First-principles data

Calculations on a two-dimensional (2D) nanosheet of Br6CrV with r2SCAN yield a magnetic moment of 0.6 μB per atom.

With LDA, we obtain for a (10-10) slab of MgO (thickness: approx. 14 Å) an ionization energy of 5.8 eV.

Calculations on the (001) surface of MnP-type NiSi (Pnma) (8.3 Å film) with MACE-MPA-0 (machine-learned potential) yield a surface energy of 1.9 J/m².

With PBE, we obtain for Vac_O^{×} (site 3 of 4) in MgO6Zn5 (R3, No. 146) (24-atom supercell) a computed widest gap near the Fermi level of 1.353 eV and a computed gap between filled and empty levels of 1.353 eV.

With r2SCAN+SOC, we obtain for the RhZr2(101) surface (I4/mcm, No. 140) (6.3-Å-thick slab) (remark: doubtful: it includes the strain energy of another functional's geometry) a surface energy of 1.8 J/m².

In experiments on GaAs (F-43m), the surface energy is 0.87 J/m² ((110) face, fracture energy, fracture experiments). With bond-order (force field), we obtain for the (10-10) surface of wurtzite GaAs (P63mc) (10.5 Å film) a surface energy of 0.9 J/m².

Calculations on the MgNiO2(11-20) surface (R-3m, No. 166) (9.0-Å-thick slab) with PBE yield a magnetic moment of 0.5 μB per atom.

With PBE+D3, we obtain for Ga_Si in wurtzite CSi (sublattice concentration 1/18) (remark: doubtful) a net spin moment of the cell of 0.255 μB and a largest spin moment on one atom of 0.037 μB.